Computed values

Calculations on Rh2TeO6 (P42/mnm) with r²SCAN yield a nearest neighbours (Te–O) of 1.96 Å and a nearest neighbours (Rh–O) of 2.01 Å.
With r²SCAN, we obtain for B3BrLa2 (P-6m2) a nearest neighbours (B–B) of 1.66 Å, a nearest neighbours (La–B) of 2.71 Å and a nearest neighbours (La–Br) of 3.26 Å.